Simulation summary

r²SCAN on HSE06 geometries run on monoclinic HfO2 [P21/c], Te on O's site, charge +1, spin 1/2, on the O site with 3 Hf at a mean 2.08 Å, about C1 symmetry, nucleus: O with 3 Hf at 2.04 to 2.29 Å, 2.63 Å from the atom with the most spin (remark: this charge is never the stable one; in a test radical the isotropic part was over 25% off the all-electron value) finished: isotropic ¹⁷O HFCC = -28.2 MHz, anisotropic part b of the ¹⁷O hyperfine interaction (A∥ = a_iso + 2b) = -16.8 MHz